Computed values

r2SCAN+rVV10 run on antipolar orthorhombic (Pbca) ZrO2 with Si on 18.8% of the cation sites, stress-free, one quasi-random Zr26Si6O64 cell (remark: not checked against measurements; the monoclinic phase is strongly distorted; a more distorted form of the stress-free monoclinic phase is lower) finished: energy relative to the monoclinic phase = 137.8 meV per formula unit
PBEsol run on Si:HfO2 in the antipolar Pbca phase, 12.5 cation% Si, stress-free, one quasi-random Hf28Si4O64 cell (remark: not checked against measurements; the monoclinic phase is strongly distorted) finished: energy relative to the monoclinic phase = 119.1 meV per formula unit
HSE06 on r2SCAN+rVV10 geometries run on Ge-doped orthorhombic Pbcn HfO2 with 25% of cation sites doped, stress-free, one quasi-random Hf24Ge8O64 cell (remark: not checked against measurements; the monoclinic phase is strongly distorted) finished: energy relative to the monoclinic phase = -7.0 meV per formula unit
HSE06 on r2SCAN+rVV10 geometries run on antipolar orthorhombic (Pbca) ZrO2 with Si on 12.5% of the cation sites, with the dopants filling adjacent cation planes in turn, normal to the polar phase's c axis, stress-free, Zr28Si4O64 cell (remark: not checked against measurements; the monoclinic phase is strongly distorted) finished: energy relative to the monoclinic phase = 95.6 meV per formula unit
r2SCAN+rVV10 run on Sn:HfO2 in the antipolar Pbca phase, 37.5 cation% Sn, stress-free, one quasi-random Hf20Sn12O64 cell (remark: not checked against measurements; the monoclinic phase is strongly distorted) finished: energy relative to the monoclinic phase = 43.5 meV per formula unit
HSE06 on r2SCAN+rVV10 geometries run on tetragonal polymorph of Hf0.5Zr0.5O2 (P42/nmc) with 9.38% of its cation sites taken by Y and 9.38% by P, stress-free, one quasi-random Hf13Zr13Y3P3O64 cell (remark: the same calculation in r2SCAN+rVV10 missed its lab check; a more distorted form of the stress-free monoclinic phase is lower; the tetragonal cell is distorted, and is tetragonal only on average) finished: energy relative to the monoclinic phase = -114.9 meV per formula unit
PBEsol run on non-polar orthorhombic (Pbcn) Hf0.5Zr0.5O2 with Ti on 37.5% of the cation sites, stress-free, one quasi-random Ti12Hf10Zr10O64 cell (remark: not checked against measurements) finished: energy relative to the monoclinic phase = 59.9 meV per formula unit
LDA run on antipolar orthorhombic (Pbca) ZrO2 with Ge on 12.5% of the cation sites, stress-free, one quasi-random Zr28Ge4O64 cell (remark: not checked against measurements; the monoclinic phase is strongly distorted) finished: energy relative to the monoclinic phase = 51.2 meV per formula unit
r2SCAN+rVV10 run on ZrO2:Ge (antipolar Pbca, 12.5% of cation sites, adjacent cation planes ⊥ polar-phase b filled sequentially), stress-free, Zr28Ge4O64 cell (remark: not checked against measurements; the monoclinic phase is strongly distorted) finished: energy relative to the monoclinic phase = 75.9 meV per formula unit